First-principles data

1. Cu (Fm-3m), Br atom adsorption on the (100) surface, unreconstructed, with the step along [011], on the vicinal (9 -1 1) surface with terraces 11.4 Å wide, one Br per 7.6 Å of step, with Br at the step, bonded to 2 Cu of the step's edge and 2 Cu of the terrace: PBEsol (remark: converged only to about 0.04 eV) ΔΦ relative to the clean surface 0.00 eV